## TiMnPtAl (#216), (110) face, film thickness 8.5 Å
DFT-r2SCAN results
E<sub>surf</sub>: 1.65 J/m²

## NbW<sub>3</sub>Mo<sub>2</sub> (#74), (110) face, film thickness 4.0 Å
HISS results
remark: doubtful: it includes the strain energy of another functional's geometry
E<sub>surf</sub>: 3.68 J/m²

## CuSn<sub>2</sub>As<sub>3</sub> (#9), (010) face, film thickness 18.7 Å
DFT-r2SCAN results
E<sub>surf</sub>: 0.66 J/m²

## Mg3Rh2Zn4 (C2/m), (100) surface, 8.3 Å film
r2SCAN+SOC results
remark: doubtful: it includes the strain energy of another functional's geometry
E<sub>surf</sub>: 1.49 J/m²

## Sc<sub>8</sub>InS<sub>4</sub> (#87), (101) face, film thickness 10.3 Å
BLYP results
remark: doubtful: it includes the strain energy of another functional's geometry
E<sub>surf</sub>: 1.00 J/m²

## Ca2MnN3 (P-1), (001) surface, 11.5 Å film
DFT-r2SCAN results
E<sub>surf</sub>: 1.10 J/m²

## SrMgAu<sub>2</sub>Ge<sub>2</sub> (#164), (11-20) face, film thickness 6.6 Å
DFT-r2SCAN results
E<sub>surf</sub>: 0.89 J/m²

## La2RuSi (R3m), (11-20) surface, 10.4 Å film
DFT-r2SCAN results
E<sub>surf</sub>: 0.95 J/m²

## TaAu<sub>2</sub>Cu (#99), (110) face, film thickness 10.1 Å
PET-OMAD-S (machine-learned potential) results
E<sub>surf</sub>: 1.72 J/m²

## IrNi2 (I4/mmm), (001) surface, 10.3 Å film
OFR2 results
E<sub>surf</sub>: 2.38 J/m²

## BaPtZnIn (#160), (11-20) face, film thickness 6.7 Å
r2SCAN+SOC results
E<sub>surf</sub>: 0.74 J/m²

## Zr<sub>3</sub>N<sub>2</sub> (#167), (0001) face, film thickness 7.8 Å
PET-MAD-S 1.6 (machine-learned potential) results
E<sub>surf</sub>: 2.58 J/m²

## CrMoCN (#164), (11-20) face, film thickness 4.1 Å
r2SCAN+rVV10 results
remark: doubtful: it includes the strain energy of another functional's geometry
E<sub>surf</sub>: 3.41 J/m²

## ZrCoSi (P4/nmm), (100) surface, 13.0 Å film
r2SCAN+rVV10 results
E<sub>surf</sub>: 2.68 J/m²

## BaSi (Pnma), (010) surface, 10.2 Å film
vdW-DF-cx results
remark: doubtful: it includes the strain energy of another functional's geometry
E<sub>surf</sub>: 0.74 J/m²

## Zr<sub>2</sub>FeSi<sub>2</sub> (#127), (100) face, film thickness 12.3 Å
DFT-r2SCAN results
E<sub>surf</sub>: 2.19 J/m²

## CsO<sub>2</sub>Cl (#63), (100) face, film thickness 12.9 Å
DFT-r2SCAN results
E<sub>surf</sub>: 0.23 J/m²

## Ta3W2Mo (P2/m), (100) surface, 8.4 Å film
DFT-HSE06 results
remark: doubtful: it includes the strain energy of another functional's geometry
E<sub>surf</sub>: 3.52 J/m²

## MgLa<sub>2</sub>Co<sub>2</sub> (#127), (101) face, film thickness 8.7 Å
rVV10 results
remark: doubtful: it includes the strain energy of another functional's geometry
E<sub>surf</sub>: 1.06 J/m²

## Ag2Te3 (Immm), (010) surface, 4.3 Å film
HISS results
remark: doubtful: it includes the strain energy of another functional's geometry
E<sub>surf</sub>: 0.44 J/m²

## HfTi<sub>2</sub>Sb (#63), (110) face, film thickness 7.6 Å
r2SCAN+D3(BJ)-ATM results
E<sub>surf</sub>: 2.30 J/m²

## Ru<sub>3</sub>Pt<sub>5</sub> (#123), (110) face, film thickness 3.8 Å
DFT-r2SCAN results
E<sub>surf</sub>: 2.35 J/m²

## Pb5S4Se (I4/m), (001) surface, 11.9 Å film
AM05 results
remark: doubtful: it includes the strain energy of another functional's geometry
E<sub>surf</sub>: 0.22 J/m²

## MgCd<sub>2</sub>S<sub>3</sub> (#164), (10-10) face, film thickness 13.1 Å
DFT-r2SCAN results
E<sub>surf</sub>: 1.04 J/m²